Relaxed structures from a DFT study of As substituting for Si at the metastable form of the coincidence interface of Si-terminated NiSi2(111) with O-terminated α-quartz SiO2(0001)

They can include metastable forms and reference structures, such as a clean host or a free molecule. Learned potentials proposed many of the starting structures, and made any amorphous part.

A periodic cell (AsNi37O48Si93), relaxed in r2SCAN with the first 33 atoms held:
179
Lattice="9.52 3.2978 0 -7.616 6.5957 0 -0.1649 -0.3403 27.5244" pbc="T T T"
Si -4.725 6.438 22.574
Si 0.007 7.894 22.567
Si -1.216 3.281 22.749
Si 3.422 4.505 22.912
O 3.299 1.285 23.177
O 0.062 6.481 23.345
O -1.65 4.631 23.546
O 7.673 2.518 23.643
O -0.281 2.346 23.702
O 2.869 5.795 23.733
O -5.008 5.403 23.787
O 3.897 3.492 24.135
Si -0.904 5.771 24.498
Si 3.814 1.872 24.638
Si 0.181 2.374 25.287
Si 2.185 5.782 25.254
Si 0.182 8.958 25.283
Si -5.48 5.61 25.359
Si 5.989 5.664 25.499
Ni -1.783 7.681 25.869
Ni 2.107 1.283 26.104
Ni 4.049 4.513 26.11
Ni 0.314 4.602 26.08
Ni -1.708 1.211 26.214
Ni 2.094 7.889 26.163
Ni -3.618 4.494 26.277
Si 0.221 0.179 26.719
Si 5.904 3.304 26.705
Si 3.986 6.716 26.737
Si 2.149 3.438 26.804
Si -1.619 3.474 26.782
Si -3.626 6.698 26.785
Si 0.19 6.78 26.765
Si -1.546 8.13 0.69
Si 2.299 1.591 0.826
Si 4.201 4.816 0.815
Si 0.427 4.883 0.817
Si -1.511 1.581 0.894
Si -3.371 4.905 0.933
Si 2.286 8.181 0.864
Ni 6.109 3.72 1.611
Ni 4.215 7.037 1.6
Ni 0.366 7.083 1.647
Ni 0.393 0.49 1.665
Ni -1.465 3.779 1.686
Ni 2.311 3.773 1.696
Ni -3.418 7.097 1.681
Si 0.416 2.672 2.419
Si 4.206 2.673 2.414
Si 6.124 5.944 2.353
Si -5.322 5.963 2.365
Si -1.511 5.988 2.408
Si 2.284 5.983 2.362
Si 0.398 9.266 2.387
Si 6.11 3.75 3.93
Si 0.375 7.073 3.949
Si 4.199 7.06 3.923
Si 0.392 0.482 3.97
Si -1.492 3.776 3.977
Si 2.311 3.77 3.981
Si -3.411 7.087 3.968
Ni -5.318 5.963 4.707
Ni 2.282 5.984 4.705
Ni 6.11 5.953 4.684
Ni 0.396 9.262 4.737
Ni 0.412 2.677 4.769
Ni 4.217 2.678 4.771
Ni -1.522 5.977 4.757
Si -1.507 1.571 5.482
Si 2.315 1.563 5.514
Si -3.422 4.853 5.483
Si 0.39 4.887 5.508
Si 4.192 4.886 5.467
Si -1.505 8.171 5.539
Si 2.305 8.168 5.497
Si 2.279 5.985 7.05
Si 6.098 5.952 7.025
Si 0.41 2.675 7.09
Si 4.215 2.668 7.102
Si -5.307 5.972 7.053
Si -1.534 5.993 7.088
Si 0.402 9.251 7.075
Ni -1.508 1.563 7.777
Ni 2.323 1.563 7.833
Ni -3.433 4.839 7.795
Ni 0.375 4.904 7.82
Ni 4.176 4.888 7.758
Ni 2.32 8.165 7.81
Ni -1.504 8.174 7.875
Si 0.418 0.477 8.582
Si -1.52 3.762 8.555
Si 2.286 3.774 8.597
Si 6.087 3.791 8.585
Si -3.4 7.042 8.639
Si 4.198 7.055 8.636
Si 0.4 7.116 8.654
Si -1.46 1.552 10.124
Si 4.153 4.827 10.106
Si -3.429 4.809 10.182
Si 0.338 4.969 10.182
Si 2.338 8.208 10.203
Si 2.426 1.6 10.306
Si -1.576 8.248 10.416
Ni 0.456 0.501 10.819
Ni -1.514 3.749 10.795
Ni 2.161 3.892 10.836
Ni 6.135 3.919 10.81
Ni -3.356 6.913 10.886
Ni 4.196 7.042 10.902
Ni 0.427 7.206 10.915
Ni 4.15 2.698 11.386
Si 0.397 2.675 11.584
Si 2.202 6.03 11.635
Si 7.99 2.824 11.702
Si -1.394 5.988 11.69
Si 6.116 5.999 11.734
As -5.309 5.992 11.886
Ni 4.042 4.965 12.459
Si -1.408 3.05 13.091
Si 3.702 2.903 13.525
Si 8.067 4.034 13.755
Si -0.902 5.207 13.884
Si 3.915 6.333 14.078
O 2.28 2.944 14.381
O -0.139 0.119 14.528
O 4.629 1.913 14.472
O 2.918 7.55 14.483
O 0.593 5.036 14.57
O 6.826 4.149 14.85
O -1.763 6.134 14.887
O 5.204 6.439 15.06
Si 1.481 3.933 15.385
Si 2.177 8.701 15.385
Si -2.603 7.349 15.541
Si 6.182 5.329 15.768
O 0.811 8.089 15.985
O 2.604 4.761 16.249
O -3.919 6.655 16.159
O 0.507 3.047 16.347
O -2.148 2.932 16.372
O -6.379 5.856 16.581
O -1.709 7.988 16.73
O 5.231 4.574 16.826
Si -0.194 8.204 17.248
Si -0.831 3.17 17.278
Si -4.956 6.153 17.276
Si 3.729 4.589 17.43
O -0.822 4.658 17.888
O 7.527 3.044 17.976
O -4.477 4.792 18.029
O 3.487 3.181 18.149
O 0.239 7.049 18.291
O 2.453 0.731 18.356
O 3.63 5.846 18.428
O -0.908 2.089 18.464
Si -0.312 5.714 19.004
Si 7.942 4.08 19.147
Si 4.296 7.146 19.128
Si 2.999 2.015 19.154
O 3.101 7.994 19.779
O 0.91 5.09 19.872
O -1.605 6.11 19.876
O 1.741 2.574 19.988
O -0.44 0.163 20.079
O 4.267 1.579 20.055
O 6.636 4.432 20.052
O -4.165 3.384 20.256
Si 1.131 3.798 20.84
Si -2.444 7.084 20.843
Si 2.342 8.948 20.824
Si 5.907 5.423 21.116
O -0.345 3.498 21.406
O -3.443 6.08 21.646
O -6.083 6.454 21.701
O -1.386 7.943 21.73
O 1.326 8.006 21.653
O 4.65 4.747 21.891
O 2.159 4.013 22.055
O -2.579 2.568 22.266

A periodic cell (AsNi37O48Si93), relaxed in r2SCAN with the first 33 atoms held:
179
Lattice="9.52 3.2978 0 -7.616 6.5957 0 -0.1649 -0.3403 27.5244" pbc="T T T"
Si -4.725 6.438 22.574
Si 0.007 7.894 22.567
Si -1.216 3.281 22.749
Si 3.422 4.505 22.912
O 3.299 1.285 23.177
O 0.062 6.481 23.345
O -1.65 4.631 23.546
O 7.673 2.518 23.643
O -0.281 2.346 23.702
O 2.869 5.795 23.733
O -5.008 5.403 23.787
O 3.897 3.492 24.135
Si -0.904 5.771 24.498
Si 3.814 1.872 24.638
Si 0.181 2.374 25.287
Si 2.185 5.782 25.254
Si 0.182 8.958 25.283
Si -5.48 5.61 25.359
Si 5.989 5.664 25.499
Ni -1.783 7.681 25.869
Ni 2.107 1.283 26.104
Ni 4.049 4.513 26.11
Ni 0.314 4.602 26.08
Ni -1.708 1.211 26.214
Ni 2.094 7.889 26.163
Ni -3.618 4.494 26.277
Si 0.221 0.179 26.719
Si 5.904 3.304 26.705
Si 3.986 6.716 26.737
Si 2.149 3.438 26.804
Si -1.619 3.474 26.782
Si -3.626 6.698 26.785
Si 0.19 6.78 26.765
Si -1.541 8.122 0.686
Si 2.304 1.586 0.824
Si 4.206 4.809 0.813
Si 0.432 4.878 0.816
Si -1.502 1.575 0.892
Si -3.364 4.896 0.93
Si 2.297 8.174 0.862
Ni 6.118 3.71 1.598
Ni 4.225 7.027 1.605
Ni 0.377 7.077 1.646
Ni 0.402 0.484 1.663
Ni -1.459 3.772 1.685
Ni 2.316 3.767 1.696
Ni -3.412 7.088 1.677
Si 0.422 2.665 2.418
Si 4.216 2.665 2.404
Si 6.134 5.929 2.35
Si -5.315 5.953 2.359
Si -1.501 5.981 2.4
Si 2.293 5.975 2.366
Si 0.407 9.259 2.384
Si 6.126 3.731 3.915
Si 4.218 7.04 3.925
Si 0.395 7.063 3.947
Si 0.406 0.469 3.965
Si -1.479 3.764 3.974
Si 2.323 3.758 3.979
Si -3.399 7.07 3.961
Ni -5.307 5.942 4.701
Ni 6.135 5.923 4.68
Ni -1.504 5.968 4.745
Ni 2.301 5.971 4.712
Ni 0.412 9.253 4.731
Ni 0.421 2.664 4.768
Ni 4.236 2.662 4.752
Si 2.33 1.545 5.481
Si -1.486 1.551 5.502
Si -3.402 4.832 5.457
Si 0.405 4.876 5.503
Si 4.213 4.865 5.463
Si -1.483 8.16 5.526
Si 2.316 8.159 5.5
Si -5.291 5.945 7.048
Si 6.134 5.917 7.023
Si 4.25 2.646 7.074
Si 0.423 2.656 7.087
Si -1.508 5.978 7.074
Si 2.304 5.976 7.055
Si 0.429 9.237 7.071
Ni -3.407 4.803 7.746
Ni -1.466 1.535 7.816
Ni 2.353 1.547 7.777
Ni 0.39 4.893 7.812
Ni 4.211 4.857 7.754
Ni 2.335 8.158 7.814
Ni -1.472 8.163 7.861
Si 2.306 3.772 8.541
Si 0.47 0.447 8.63
Si -1.515 3.749 8.564
Si 6.121 3.771 8.597
Si -3.368 6.995 8.586
Si 4.215 7.044 8.626
Si 0.431 7.112 8.666
Si 2.408 1.616 10.12
Si 4.156 4.735 10.097
Si -1.456 1.514 10.167
Si -3.454 4.764 10.178
Si 0.33 4.963 10.165
Si 2.394 8.211 10.288
Si -1.56 8.215 10.39
Ni -1.517 3.724 10.794
Ni 6.106 3.85 10.843
Ni 2.16 3.881 10.773
Ni -3.302 6.862 10.802
Ni 0.516 0.531 10.882
Ni 4.215 6.914 10.861
Ni 0.426 7.188 10.917
Ni 4.064 2.57 11.453
Si 0.406 2.708 11.589
Si 2.218 6.017 11.604
Si 8.029 2.801 11.72
Si -1.387 5.954 11.665
Si 6.12 5.973 11.734
As -4.968 7.215 12.352
Ni 4.019 4.898 12.456
Si -1.401 3.062 13.096
Si 3.6 2.862 13.604
Si 8.077 4.042 13.763
Si -0.925 5.232 13.887
Si 3.913 6.337 14.026
O 2.938 7.583 14.415
O -0.129 0.137 14.545
O 2.225 3.011 14.495
O 4.606 1.988 14.581
O 0.545 5.095 14.625
O -1.82 6.175 14.838
O 6.838 4.162 14.857
O 5.193 6.434 15.021
Si 2.196 8.699 15.366
Si 1.419 4.005 15.47
Si -2.609 7.373 15.579
Si 6.152 5.329 15.762
O 0.836 8.08 15.976
O -3.907 6.661 16.207
O 2.526 4.836 16.344
O -2.21 2.944 16.412
O 0.444 3.089 16.395
O -6.356 5.822 16.571
O 5.176 4.567 16.791
O -1.676 7.961 16.758
Si -0.157 8.199 17.25
Si -0.896 3.198 17.315
Si -4.954 6.136 17.299
Si 3.701 4.591 17.456
O -0.885 4.691 17.913
O 7.549 3.048 17.967
O -4.471 4.773 18.046
O 3.462 3.158 18.133
O 0.279 7.049 18.296
O 2.432 0.706 18.384
O -0.948 2.116 18.501
O 3.665 5.811 18.5
Si -0.31 5.73 19.013
Si 2.984 2.005 19.157
Si 7.938 4.076 19.155
Si 4.318 7.136 19.161
O 3.119 7.985 19.802
O 0.911 5.079 19.861
O -1.583 6.149 19.897
O 1.732 2.566 19.996
O -0.43 0.16 20.071
O 4.259 1.589 20.059
O 6.628 4.403 20.065
O -4.129 3.392 20.282
Si 1.129 3.797 20.84
Si 2.346 8.948 20.827
Si -2.448 7.105 20.856
Si 5.915 5.411 21.127
O -0.349 3.505 21.407
O -3.444 6.085 21.643
O 1.32 8.006 21.646
O -6.089 6.458 21.71
O -1.398 7.962 21.753
O 4.649 4.747 21.893
O 2.158 4.016 22.053
O -2.569 2.546 22.279

A periodic cell (Ni37O48Si94), relaxed in r2SCAN with the first 33 atoms held:
179
Lattice="9.52 3.2978 0 -7.616 6.5957 0 -0.1649 -0.3403 27.5244" pbc="T T T"
Si -4.725 6.438 22.574
Si 0.007 7.894 22.567
Si -1.216 3.281 22.749
Si 3.422 4.505 22.912
O 3.299 1.285 23.177
O 0.062 6.481 23.345
O -1.65 4.631 23.546
O 7.673 2.518 23.643
O -0.281 2.346 23.702
O 2.869 5.795 23.733
O -5.008 5.403 23.787
O 3.897 3.492 24.135
Si -0.904 5.771 24.498
Si 3.814 1.872 24.638
Si 0.181 2.374 25.287
Si 2.185 5.782 25.254
Si 0.182 8.958 25.283
Si -5.48 5.61 25.359
Si 5.989 5.664 25.499
Ni -1.783 7.681 25.869
Ni 2.107 1.283 26.104
Ni 4.049 4.513 26.11
Ni 0.314 4.602 26.08
Ni -1.708 1.211 26.214
Ni 2.094 7.889 26.163
Ni -3.618 4.494 26.277
Si 0.221 0.179 26.719
Si 5.904 3.304 26.705
Si 3.986 6.716 26.737
Si 2.149 3.438 26.804
Si -1.619 3.474 26.782
Si -3.626 6.698 26.785
Si 0.19 6.78 26.765
Si -1.547 8.129 0.69
Si 2.299 1.589 0.829
Si 4.201 4.814 0.815
Si 0.425 4.881 0.817
Si -1.513 1.579 0.894
Si -3.372 4.902 0.933
Si 2.286 8.177 0.866
Ni 6.108 3.717 1.609
Ni 4.214 7.035 1.602
Ni 0.365 7.081 1.646
Ni 0.392 0.488 1.663
Ni -1.466 3.777 1.683
Ni 2.31 3.771 1.694
Ni -3.419 7.095 1.682
Si 0.416 2.671 2.414
Si 4.205 2.671 2.412
Si 6.124 5.941 2.352
Si -5.324 5.96 2.364
Si -1.511 5.984 2.407
Si 2.283 5.981 2.361
Si 0.396 9.263 2.385
Si 6.109 3.746 3.927
Si 0.374 7.069 3.949
Si 4.198 7.056 3.927
Si 0.391 0.478 3.97
Si -1.494 3.773 3.975
Si 2.311 3.766 3.978
Si -3.412 7.081 3.971
Ni 6.109 5.948 4.681
Ni -5.321 5.959 4.705
Ni 2.281 5.979 4.703
Ni 0.394 9.258 4.735
Ni 0.411 2.673 4.761
Ni 4.217 2.672 4.764
Ni -1.523 5.972 4.757
Si -1.508 1.568 5.479
Si 2.314 1.559 5.513
Si -3.424 4.848 5.483
Si 0.39 4.881 5.506
Si 4.191 4.878 5.463
Si -1.507 8.167 5.537
Si 2.302 8.163 5.498
Si 6.097 5.947 7.022
Si 2.278 5.978 7.047
Si 0.409 2.673 7.083
Si 4.214 2.663 7.095
Si -5.309 5.968 7.058
Si -1.534 5.987 7.088
Si 0.4 9.246 7.075
Ni -1.507 1.562 7.775
Ni 2.321 1.563 7.827
Ni -3.435 4.834 7.793
Ni 0.375 4.899 7.819
Ni 4.174 4.878 7.753
Ni 2.318 8.159 7.812
Ni -1.506 8.168 7.874
Si 0.417 0.475 8.586
Si -1.523 3.76 8.554
Si 2.286 3.767 8.598
Si 6.088 3.788 8.581
Si -3.405 7.041 8.644
Si 4.197 7.04 8.638
Si 0.398 7.11 8.653
Si -1.467 1.557 10.121
Si 4.149 4.814 10.102
Si -3.432 4.807 10.184
Si 0.336 4.967 10.181
Si 2.334 8.199 10.21
Si 2.421 1.599 10.312
Si -1.571 8.252 10.415
Ni 0.454 0.491 10.828
Ni -1.514 3.751 10.797
Ni 2.155 3.886 10.838
Ni 6.136 3.92 10.809
Ni -3.362 6.914 10.895
Ni 4.196 7.036 10.917
Ni 0.422 7.204 10.915
Ni 4.153 2.693 11.38
Si 0.396 2.662 11.591
Si -5.306 5.973 11.626
Si 2.199 6.027 11.631
Si 7.994 2.825 11.706
Si -1.4 5.988 11.689
Si 6.12 5.998 11.735
Ni 4.045 4.963 12.453
Si -1.41 3.058 13.092
Si 3.706 2.907 13.521
Si 8.07 4.041 13.758
Si -0.896 5.216 13.882
Si 3.928 6.356 14.055
O 2.288 2.95 14.382
O -0.137 0.133 14.538
O 4.639 1.922 14.468
O 2.934 7.577 14.459
O 0.6 5.042 14.562
O 6.829 4.159 14.85
O -1.754 6.141 14.889
O 5.21 6.454 15.047
Si 1.482 3.937 15.383
Si 2.186 8.709 15.381
Si -2.594 7.359 15.538
Si 6.179 5.34 15.763
O 0.827 8.088 15.985
O -3.91 6.666 16.157
O 0.499 3.049 16.335
O 2.594 4.765 16.258
O -2.156 2.942 16.38
O -6.365 5.853 16.577
O -1.698 7.998 16.724
O 5.222 4.585 16.814
Si -0.183 8.209 17.247
Si -0.831 3.176 17.275
Si -4.947 6.164 17.274
Si 3.726 4.602 17.43
O -0.814 4.664 17.884
O 7.539 3.051 17.973
O -4.465 4.81 18.039
O 3.494 3.199 18.164
O 2.453 0.75 18.343
O 0.242 7.056 18.294
O 3.633 5.866 18.42
O -0.901 2.095 18.463
Si -0.308 5.718 19.003
Si 7.943 4.089 19.146
Si 4.297 7.162 19.129
Si 3.002 2.024 19.154
O 3.098 8.01 19.771
O 0.914 5.091 19.871
O -1.601 6.108 19.878
O 1.743 2.574 19.993
O 6.631 4.445 20.04
O -0.449 0.174 20.091
O 4.268 1.575 20.052
O -4.174 3.394 20.264
Si 1.132 3.8 20.84
Si -2.443 7.083 20.843
Si 2.339 8.955 20.825
Si 5.903 5.429 21.115
O -0.345 3.5 21.406
O -3.443 6.08 21.646
O -6.084 6.457 21.703
O -1.385 7.943 21.73
O 1.327 8.006 21.653
O 4.65 4.748 21.891
O 2.158 4.014 22.056
O -2.578 2.568 22.264

A slab (AsNi37O48Si93, net moment 3.8 μB), relaxed in r2SCAN with the first 33 atoms held:
179
Lattice="9.52 3.2978 0 -7.616 6.5957 0 0 0 39.92" pbc="T T F"
Si -4.725 6.438 15.118
Si 0.007 7.894 15.111
Si -1.216 3.281 15.294
Si 3.422 4.505 15.457
O 3.299 1.285 15.722
O 0.062 6.481 15.89
O -1.65 4.631 16.091
O -0.281 2.346 16.247
O 0.057 9.114 16.187
O -5.008 5.403 16.331
O 2.869 5.795 16.277
O 3.897 3.492 16.68
Si -0.904 5.771 17.042
Si 3.814 1.872 17.183
Si 0.181 2.374 17.831
Si 2.185 5.782 17.799
Si 0.182 8.958 17.827
Si -5.48 5.61 17.904
Si 5.989 5.664 18.043
Ni -1.783 7.681 18.413
Ni 2.107 1.283 18.648
Ni 0.314 4.602 18.624
Ni 4.049 4.513 18.654
Ni 2.094 7.889 18.708
Ni -3.618 4.494 18.822
Ni 7.812 4.509 18.758
Si 5.904 3.304 19.25
Si 0.221 0.179 19.264
Si 2.149 3.438 19.348
Si -1.619 3.474 19.327
Si -3.626 6.698 19.329
Si 3.986 6.716 19.282
Si 0.19 6.78 19.31
O 2.365 9.025 6.497
O -2.159 7.374 6.635
O 0.922 4.121 6.864
O 5.605 5.748 6.886
O 2.719 2.309 7.579
O 7.405 3.977 7.666
O -0.724 0.845 8.047
Si 1.934 9.236 8.04
O 4.073 2.457 8.068
Si 1.761 3.575 8.131
Si -2.753 7.576 8.123
Si 6.478 5.288 8.165
O -3.747 6.405 8.603
O 0.892 8.164 8.634
O -2.022 3.092 8.764
O 2.734 4.648 8.854
O -6.347 6.038 9.068
O 0.67 3.003 9.189
O 5.407 4.82 9.292
O -1.659 7.826 9.289
Si -4.889 6.228 9.723
Si -0.81 3.177 9.826
Si -0.179 8.156 9.832
Si 3.929 4.667 9.938
O -0.83 4.639 10.508
O 7.41 2.967 10.632
O -4.494 4.936 10.625
O 2.664 0.951 10.655
O 3.83 3.348 10.869
O 3.705 5.945 10.901
O 0.284 7.016 10.877
O -1.075 2.081 10.984
Si 3.14 2.12 11.643
Si -0.283 5.694 11.583
Si 7.876 4.065 11.709
Si 4.315 7.218 11.66
O 3.1 8.009 12.356
O 1.821 2.611 12.457
O 0.937 5.097 12.481
O -1.555 6.093 12.496
O 4.263 1.534 12.648
O 9.076 3.5 12.622
O 6.612 4.416 12.673
O 5.364 6.726 12.806
Si 1.165 3.766 13.372
Si -2.433 7.061 13.414
Si 2.331 8.98 13.363
Si 5.894 5.465 13.666
O -0.311 3.442 13.963
O -3.429 6.056 14.234
O 1.32 8.034 14.207
O -6.095 6.473 14.27
O -1.409 7.942 14.332
O 4.644 4.797 14.466
O 2.167 3.958 14.629
O -2.6 2.6 14.843
Si -1.714 7.78 20.764
Si 2.13 1.244 20.896
Si 0.258 4.531 20.887
Si 4.039 4.471 20.884
Si 2.121 7.829 20.935
Si 7.841 4.532 20.961
Si -3.537 4.553 21.003
Ni 0.222 0.14 21.733
Ni 5.942 3.374 21.679
Ni 0.203 6.731 21.714
Ni 4.049 6.694 21.675
Ni -1.64 3.429 21.758
Ni 2.145 3.43 21.766
Ni -3.593 6.745 21.751
Si -5.493 5.616 22.435
Si 2.121 5.636 22.432
Si 5.952 5.594 22.423
Si 0.227 8.915 22.447
Si 0.25 2.326 22.47
Si 4.04 2.326 22.475
Si -1.678 5.641 22.462
Si 0.218 0.13 24.039
Si -1.667 3.429 24.046
Si 2.145 3.424 24.05
Si 5.94 3.404 23.997
Si -3.587 6.736 24.038
Si 0.214 6.721 24.018
Si 4.034 6.715 24
Ni 0.241 2.329 24.817
Ni 4.051 2.329 24.83
Ni -5.496 5.614 24.786
Ni -1.689 5.639 24.802
Ni 2.127 5.637 24.782
Ni 5.933 5.604 24.765
Ni 0.219 8.906 24.797
Si -3.583 4.514 25.538
Si 0.219 4.539 25.548
Si 7.844 4.517 25.535
Si 2.146 1.224 25.568
Si 4.026 4.526 25.558
Si -1.678 7.823 25.612
Si 2.124 7.821 25.573
Si 0.243 2.334 27.14
Si -5.477 5.623 27.134
Si 2.122 5.631 27.127
Si 5.931 5.604 27.11
Si -1.697 5.651 27.135
Si 0.223 8.909 27.141
Si 4.058 2.319 27.166
Ni -3.577 4.507 27.837
Ni 7.849 4.513 27.824
Ni 0.202 4.561 27.841
Ni 2.163 1.229 27.871
Ni 4.017 4.513 27.871
Ni 2.13 7.821 27.888
Ni -1.669 7.824 27.956
Si -1.678 3.404 28.629
Si 0.255 0.146 28.652
Si 2.081 3.431 28.685
Si 5.958 3.437 28.704
Si -3.574 6.697 28.727
Si 0.223 6.744 28.742
Si 4.038 6.713 28.667
Si -3.56 4.448 30.216
Si 4.019 4.416 30.201
Si 7.906 4.497 30.201
Si 0.142 4.629 30.207
Si 2.253 1.266 30.306
Si 2.137 7.848 30.261
Si -1.761 7.87 30.465
Ni 0.313 0.173 30.88
Ni -1.651 3.358 30.876
Ni 1.908 3.526 30.944
Ni 4.046 6.708 30.915
Ni 6.046 3.527 30.956
Ni -3.59 6.531 30.992
Ni 0.2 6.816 31.033
Ni 3.993 2.352 31.36
Si -1.666 5.587 31.793
Si 5.978 5.639 31.829
Si 1.987 5.726 31.805
Si 0.291 9.016 31.837
Si -5.507 5.643 31.959
Si 0.232 2.297 32.143
Ni 3.781 4.65 32.425
Si 2.624 2.763 33.063
Si -1.468 3.687 33.206
Si -7.432 6.644 33.26
Si 4.022 6.846 33.291
As 6.097 5.956 34.204

A slab (AsNi37O48Si93, net moment 3.8 μB), relaxed in r2SCAN with the first 33 atoms held:
179
Lattice="9.52 3.2978 0 -7.616 6.5957 0 0 0 39.92" pbc="T T F"
Si -4.725 6.438 15.118
Si 0.007 7.894 15.111
Si -1.216 3.281 15.294
Si 3.422 4.505 15.457
O 3.299 1.285 15.722
O 0.062 6.481 15.89
O -1.65 4.631 16.091
O -0.281 2.346 16.247
O 0.057 9.114 16.187
O -5.008 5.403 16.331
O 2.869 5.795 16.277
O 3.897 3.492 16.68
Si -0.904 5.771 17.042
Si 3.814 1.872 17.183
Si 0.181 2.374 17.831
Si 2.185 5.782 17.799
Si 0.182 8.958 17.827
Si -5.48 5.61 17.904
Si 5.989 5.664 18.043
Ni -1.783 7.681 18.413
Ni 2.107 1.283 18.648
Ni 0.314 4.602 18.624
Ni 4.049 4.513 18.654
Ni 2.094 7.889 18.708
Ni -3.618 4.494 18.822
Ni 7.812 4.509 18.758
Si 5.904 3.304 19.25
Si 0.221 0.179 19.264
Si 2.149 3.438 19.348
Si -1.619 3.474 19.327
Si -3.626 6.698 19.329
Si 3.986 6.716 19.282
Si 0.19 6.78 19.31
O 2.372 9.028 6.5
O -2.166 7.367 6.632
O 0.915 4.114 6.867
O 5.605 5.749 6.883
O 2.712 2.302 7.582
O 7.408 3.98 7.661
O -0.723 0.846 8.05
Si 1.933 9.236 8.041
O 4.068 2.451 8.066
Si 1.756 3.569 8.133
Si -2.758 7.57 8.12
Si 6.478 5.287 8.162
O -3.753 6.4 8.602
O 0.888 8.164 8.628
O -2.024 3.092 8.765
O 2.731 4.643 8.852
O -6.353 6.035 9.077
O 0.667 3 9.195
O 5.405 4.816 9.286
O -1.662 7.818 9.285
Si -4.892 6.226 9.725
Si -0.814 3.175 9.829
Si -0.182 8.152 9.827
Si 3.929 4.663 9.934
O -0.834 4.636 10.512
O 7.403 2.963 10.627
O -4.494 4.935 10.628
O 2.664 0.949 10.656
O 3.832 3.345 10.867
O 3.707 5.942 10.896
O 0.285 7.013 10.871
O -1.085 2.078 10.985
Si 3.139 2.12 11.643
Si -0.284 5.694 11.582
Si 7.879 4.055 11.706
Si 4.323 7.209 11.66
O 3.114 7.991 12.374
O 1.819 2.614 12.454
O 0.934 5.099 12.483
O -1.556 6.098 12.493
O 9.092 3.486 12.6
O 4.26 1.537 12.652
O 6.624 4.396 12.687
O 5.382 6.71 12.793
Si 1.165 3.767 13.372
Si -2.434 7.062 13.415
Si 2.337 8.974 13.362
Si 5.901 5.454 13.667
O -0.312 3.441 13.963
O -3.43 6.055 14.232
O 1.318 8.037 14.206
O -6.096 6.475 14.271
O -1.411 7.941 14.335
O 4.644 4.796 14.465
O 2.167 3.958 14.629
O -2.599 2.597 14.847
Si -1.713 7.781 20.763
Si 2.13 1.243 20.896
Si 0.257 4.532 20.887
Si 4.037 4.472 20.884
Si 2.12 7.828 20.936
Si 7.837 4.531 20.962
Si -3.537 4.553 21.003
Ni 0.22 0.138 21.725
Ni 5.938 3.373 21.678
Ni -3.591 6.747 21.747
Ni 0.202 6.731 21.718
Ni 4.048 6.696 21.675
Ni -1.637 3.429 21.757
Ni 2.142 3.43 21.759
Si -5.492 5.619 22.431
Si 2.122 5.634 22.429
Si 5.953 5.595 22.419
Si 0.225 8.917 22.445
Si 0.25 2.323 22.467
Si 4.035 2.325 22.472
Si -1.681 5.641 22.462
Si 0.217 0.131 24.032
Si -1.667 3.429 24.046
Si 2.14 3.425 24.043
Si 5.933 3.405 23.996
Si -3.587 6.741 24.035
Si 0.213 6.722 24.022
Si 4.036 6.722 24
Ni 0.243 2.323 24.811
Ni 4.037 2.332 24.825
Ni -5.494 5.628 24.778
Ni -1.696 5.637 24.804
Ni 2.133 5.636 24.777
Ni 5.934 5.607 24.755
Ni 0.217 8.913 24.793
Si -3.594 4.513 25.544
Si 0.22 4.536 25.534
Si 7.842 4.523 25.539
Si 2.142 1.227 25.59
Si 4.032 4.526 25.56
Si -1.688 7.83 25.596
Si 2.129 7.827 25.557
Si 0.243 2.332 27.136
Si -5.481 5.635 27.131
Si -1.712 5.647 27.134
Si 2.134 5.625 27.119
Si 5.928 5.604 27.103
Si 0.22 8.92 27.132
Si 4.035 2.322 27.163
Ni -3.6 4.5 27.846
Ni 7.848 4.526 27.831
Ni 0.206 4.553 27.818
Ni 2.145 1.235 27.917
Ni 4.031 4.513 27.875
Ni -1.691 7.835 27.923
Ni 2.136 7.825 27.859
Si -1.678 3.424 28.638
Si 0.217 6.746 28.649
Si 0.238 0.136 28.681
Si 5.966 3.431 28.735
Si 2.084 3.45 28.712
Si -3.578 6.694 28.746
Si 4.018 6.708 28.702
Si -3.597 4.44 30.226
Si 4.043 4.41 30.197
Si 7.908 4.536 30.191
Si 0.153 4.613 30.169
Si 2.145 7.856 30.219
Si 2.237 1.261 30.359
Si -1.777 7.88 30.387
Ni 0.272 0.141 30.93
Ni -1.641 3.411 30.882
Ni 0.201 6.796 30.868
Ni 6.081 3.533 31.012
Ni 1.921 3.568 30.986
Ni -3.566 6.531 31.017
Ni 3.993 6.722 30.969
Ni 4.001 2.343 31.357
Si -1.661 5.6 31.927
Si 1.999 5.754 31.931
Si 0.266 8.977 31.934
Si -5.475 5.601 31.994
Si 5.999 5.657 31.958
Si 0.203 2.309 32.059
Ni 3.85 4.624 32.414
Si 2.62 2.757 33.061
Si 0.287 0.123 33.292
Si -1.726 3.472 33.259
As 0.243 6.808 33.276
Si 4.203 6.736 33.37
